Task: estimate the HSE result for AlGaHgSe₂Te₂ in C2, no. 5.
Answer: heat of formation -0.58 eV/atom

Q: What does PET-OMAD-S (machine-learned potential) give for Ag₂MgSiTe₄ in I4̄2m, no. 121?
A: The VRH shear modulus G is 15.77 GPa, the modulus of elasticity (Hill average) is 42.22 GPa, the elastic stiffness constant C11 is 60.06 GPa, the elastic stiffness constant C12 is 42.69 GPa, the elastic stiffness constant C13 is 33.46 GPa and the elastic stiffness constant C33 is 55.96 GPa.